DFT results

formula & space group & system & functional & remark & result \\
\hline
surface reaction SiF3CH3_ads → SiF2CH3_ads + F_ads on single-crystal W(110) & - & - & rev-vdW-DF2 & DFT didn't follow the whole path & breaking Si-F bond distance at the TS 1.68 angstrom; TS imaginary mode frequency with a frozen slab (absolute value) 107 cm-1; Q_ads^TS (Bader, net) -0.34 e; change in forward activation energy on including zero-point energy -0.03 eV \\
N_O in a-InGaZnO4 & - & original site bonds O–Ga 1.84 Å, O–Zn 1.96 Å, O–In 2.19 Å, E_F = E_CBM, chemical potentials from ½N2 and ½O2 & r2SCAN & a learned potential made the glass; not checked against measurements, and a related check on crystals missed; a single hole may be bound too weakly; one site in one model & E_f (q = 0) 4.36 eV \\
the reaction CH3CNC(CH2)CH2* → CH2C(CH2)NCCH2* + H* on Al-terminated θ-CuAl2(001) & - & - & r²SCAN+rVV10//rev-vdW-DF2 & not checked against measurements; the surface itself rearranges & reaction energy relative to isolated adsorbed species, without coadsorbate interactions 0.21 eV \\
CuAu-ordered Ga0.5Al0.5As & P-4m2 & Cr(i), alloy with an ordered atomic arrangement & r2SCAN & a lower state may be missing & number of unpaired spins in charge state +1 5; number of unpaired spins in charge state 0 4; m_loc(Cr), q = +1, PAW-sphere projection 3.55 Bohr magnetons; m_loc(Cr), q = 0, PAW-sphere projection 3.34 Bohr magnetons \\